Computed values

## RuRh2Pt in P4mm
DFT (PBEsol) results
density of electronic states g(E) within roughly 0.2 eV on either side of the Fermi level: 1.160 states/eV per atom
mean carrier speed at the Fermi energy: 4.417 10⁵ m/s
G_Hill: 170.2 GPa
E_VRH: 429.7 GPa
single-crystal elastic constant C11: 566.7 GPa
single-crystal elastic constant C12: 134.3 GPa

## Ba4CaTe5 in R-3m, (11-20) surface, 9.6 Å film
HSE06 hybrid DFT results
calculated band gap Eg: 2.32 eV

## Ba2ZnO3 in C2/c, Na substituting for Ba (site 2 of 2), 1 in 8
r2SCAN meta-GGA results
net magnetic moment of the simulation cell (spin only): 1 μB
largest atomic spin magnetic moment: 0.153 μB

## černýite (copper cadmium tin sulphide)
HSE12s results
remark: doubtful
calculated widest band gap in the vicinity of the Fermi level: 1.284 eV
experiment: band gap = 1.39 eV (tetragonal)

## VAu8 in I4/mmm, no. 139
SevenNet-0 (machine-learned potential) results
remark: not the ground state
average volume per atom: 17.6 Å³ per atom

## ScPd2Ni in P4/mmm, no. 123, neutral Vac_Sc, vs. pure elements, 32 atoms/cell
DFT (PBEsol) results
E_form: 4.73 eV

## Mg6Y2Zr in P6/mmm, no. 191, (11-20) facet, 8.9 Å thin film
DFT-LDA results
vacuum work function: 3.82 eV

## TiNb2Mo in Fm-3m, no. 225, (110) facet, 4.5 Å thin film
HISS results
calculated band gap Eg: 0.00 eV